Simulation summary

Calculations on a (001)-oriented rocksalt SnTe surface in Fm-3m (18.9 Å film) with DFT (PBEsol) yield a surface energy of 0.24 J/m².

With DFT (PBEsol), we obtain for rock-salt BaTe in Fm-3m a lattice constant a of 6.943 Å, a density of 5.258 g/cm³, a mean distance to the nearest neighbour of 3.472 Å and a mean distance from Te to its 6 nearest neighbours of 3.472 Å. Experiment gives it a = 6.99 Å (rock-salt, 298 K) and a density of 5.13 g/cm³ (298 K).

Calculations on a two-dimensional structure of BiSbTe₃ in R3m (1 layer) with LDA+SOC yield an electron affinity of 4.94 eV.

With DFT-LDA, we obtain for a (010)-oriented Ga₂AlAs₂Sb surface in Cm (6.3 Å film) a calculated smallest direct gap of 0.615 eV.

With AM05, we obtain for a neutral aluminum-on-scandium antisite in ordered Sc₀.₅Al₀.₅N in R-3m (28-atom cell, from the pure elements) (remark: doubtful: it includes the strain energy of another functional's geometry) a defect formation energy of 1.70 eV.

Calculations on the (11-20) surface of RuRh in R-3m (5.3 Å film) with PW91 yield a work function of 4.73 eV.

Calculations on barium-site lanthanum in orthorhombic BaCl₂ in Pnma (12.5% La) with r2SCAN meta-GGA yield a net spin moment of the cell of 1.002 μB and a largest spin moment on one atom of 0.392 μB.

Calculations on a neutral phosphorus-on-gold antisite in Sr₂AgAuP₂ in P-6m2 (24-atom cell) with DFT (PBE) yield a mean outward shift of the defect site's first shell of neighbours of 0.121 Å and a largest shift of a host atom of 0.156 Å.

With r2SCAN+D3(BJ), we obtain for MoTe₄Br in P-1 a lattice constant a of 6.850 Å, a lattice constant b of 7.884 Å and a lattice constant c of 7.927 Å.

Calculations on a neutral aluminum vacancy (next to 1 Al and 3 Se) in a sheet of ordered AlSe₀.₅S₀.₅ (36-atom cell, from the pure elements) with DFT (PBEsol) yield a defect formation energy of 2.48 eV.

With PBE+D3(BJ), we obtain for I substituting for Se (next to 3 Ga) in InGaSe2 in R3m (under +2% of biaxial strain in the (0001) plane (on the ordered crystal's own axes), 1 in 14) a calculated widest gap near the Fermi level of 0.202 eV and a calculated gap between filled and empty levels of 0.000 eV.

Calculations on a (11-20)-oriented ZrMoCN surface in P3m1 (6.0 Å film) with PET-OMat-S (machine-learned potential) yield a surface energy of 2.23 J/m².